We ran DFT-r2SCAN on ordered LaIr<sub>2</sub>In<sub>0.5</sub>Ga<sub>1.5</sub> in No. 115 and found that its perceptual lightness L* is 79, its a* (CIELAB colour) is 0.00, its b* (CIELAB color) is 0.00 and its C* value in CIELAB color space is 0.00.